double perovskite lanthanum zinc titanate, point defect Se(O) (site 3 of 3), sublattice concentration 1/24 by LDA (remark: doubtful: it includes the strain energy of another functional's geometry) -> ΔE_sub 5.59 eV
V3Te (space group Pm-3n, no. 223), point defect I(Te), sublattice concentration 1/8 by optB88-vdW (remark: doubtful: it includes the strain energy of another functional's geometry) -> ΔE_sub 1.67 eV